Computed values

PBE gives P_{Se} in ordered CdS₀.₅Se₀.₅ (P3m1, no. 156) (1 in 9) a calculated width of the largest electronic gap close to EF of 0.648 eV and a calculated highest occupied to lowest unoccupied eigenvalue gap of 0.000 eV.
r2SCAN predicts that NiPd₂Co (Pmm2, no. 25) has a total magnetic moment per atom of 0.86 μB/atom.